Computed values

With DFT (r2SCAN), we obtain for a neutral Ta-on-Al antisite (next to 8 Al and 4 Ta) in Ta2AgAl5 (P4/mmm) (32-atom cell, from the pure elements) a defect formation energy of 0.22 eV.
Calculations on neutral antisite Ru on the Li sublattice in Zn2RuLi (Fm-3m) (relative to the pure elements, supercell of 32 atoms) with DFT (LDA) (remark: doubtful: it includes the strain energy of another functional's geometry) yield a defect formation energy of 0.93 eV.